First-principles data

Formula  Case  Method  Remark  Zn 1s BE shift (initial state only) vs. mean Zn BE of the defect-free film [eV]  Initial-state Zn 1s core-level binding energy shift relative to the same atom in the defect-free structure [eV]
InGaZnO₄ in the amorphous phase  Zn atom (bonded to 4 O; 3.62 Å from the defect) at interstitial H (charge -1; as a hydroxyl; nearest metals Ga at 2.3 Å, In at 2.8 Å, In at 2.9 Å, In at 3.2 Å and In at 3.3 Å)  r2SCAN meta-GGA  not checked against measurements; a learned potential made the glass; it may ionize in a larger cell; metals trap two of the electrons, and in HSE06 such forms are almost never as stable as charge +1; without the cell's charged background, about 0.2 eV higher per unit of positive charge; with the core hole its sign may differ  -0.18  -0.14
a-InZnO (In:Zn = 1:3)  Zn atom (bonded to 4 O; 3.50 Å from the defect) at an O vacancy holding one H (charge -1; as H on metal; the missing O was bonded to 1 In and 3 Zn; nearest metals Zn at 1.5 Å, Zn at 2.0 Å, Zn at 2.1 Å, In at 2.1 Å and In at 3.5 Å)  r2SCAN meta-GGA  not checked against measurements; a learned potential made the glass; it may ionize in a larger cell; metals trap two of the electrons, and in HSE06 such forms are almost never as stable as charge +1; without the cell's charged background, about 0.2 eV higher per unit of positive charge; with the core hole its sign may differ  0.10  -0.05
In-Ga-Zn oxide (amorphous, 1:3:6 metal atomic ratio)  Zn atom (bonded to 4 O; 3.82 Å from the defect) at an O vacancy holding one H (charge -1; as H on metal; the missing O was bonded to 1 Ga and 3 Zn; nearest metals Zn at 1.4 Å, Zn at 1.4 Å, Zn at 1.6 Å, Zn at 3.4 Å and Zn at 3.4 Å)  r2SCAN meta-GGA  not checked against measurements; a learned potential made the glass; metals trap two of the electrons, and in HSE06 such forms are almost never as stable as charge +1; without the cell's charged background, about 0.2 eV higher per unit of positive charge; with the core hole its sign may differ  -0.08  -0.01
In-Ga-Zn oxide (amorphous, 2:1:2 metal atomic ratio)  Zn atom (bonded to 4 O; 3.61 Å from the defect) at an O vacancy holding one H (charge -1; as H on metal; the missing O was bonded to 3 In; nearest metals In at 2.1 Å, In at 2.1 Å, In at 2.2 Å, Ga at 3.3 Å and In at 3.3 Å)  r2SCAN meta-GGA  not checked against measurements; a learned potential made the glass; metals trap two of the electrons, and in HSE06 such forms are almost never as stable as charge +1; without the cell's charged background, about 0.2 eV higher per unit of positive charge; with the core hole its sign may differ  -0.13  0.02
a-GaZnO (Ga:Zn = 1:1)  Zn atom (bonded to 4 O; 3.77 Å from the defect) at interstitial H (charge -1; as H on metal; nearest metals Zn at 1.6 Å, Zn at 1.9 Å, Ga at 2.2 Å, Ga at 3.0 Å and Ga at 3.1 Å)  r2SCAN meta-GGA  not checked against measurements; a learned potential made the glass; usually not the lowest form at this charge; without the cell's charged background, about 0.2 eV higher per unit of positive charge; with the core hole its sign may differ  0.28  -0.01
In-Ga-Zn oxide (amorphous, 5:1:6 metal atomic ratio)  Zn atom (bonded to 5 O; 2.44 Å from the defect) at interstitial H (charge +1; as a hydroxyl; nearest metals Zn at 2.2 Å, Zn at 2.3 Å, Zn at 2.4 Å, In at 2.8 Å and In at 2.9 Å)  r2SCAN meta-GGA  not checked against measurements; a learned potential made the glass; without the cell's charged background, about 0.2 eV higher per unit of positive charge; with the core hole its sign may differ  -0.10  0.21
a-GaZnO (Ga:Zn = 1:5)  Zn atom (bonded to 4 O; 3.47 Å from the defect) (the lower in shift of 2 such) at an O vacancy (charge +2; the missing O was bonded to 4 Zn; nearest metals Zn at 2.1 Å, Zn at 2.3 Å, Zn at 2.3 Å, Zn at 2.4 Å and Zn at 2.9 Å)  r2SCAN meta-GGA  not checked against measurements; a learned potential made the glass; without the cell's charged background, about 0.2 eV higher per unit of positive charge; with the core hole its sign may differ  -0.61  -0.13
In-Ga-Zn oxide (amorphous, 1:1:4 metal atomic ratio)  Zn atom (neighbours O at 1.87, 2.03 and 2.24 Å; H at 1.60 Å; nearest metal Ga at 2.69 Å; 1.6 Å from the defect) at interstitial H (charge -1; as H on metal; nearest metals Zn at 1.6 Å, Zn at 1.7 Å, Zn at 2.9 Å, Ga at 3.2 Å and In at 3.5 Å)  r2SCAN meta-GGA  not checked against measurements; a learned potential made the glass; usually not the lowest form at this charge; includes a lasting rearrangement of the glass; without the cell's charged background, about 0.2 eV higher per unit of positive charge; with the core hole its sign may differ  0.67  0.86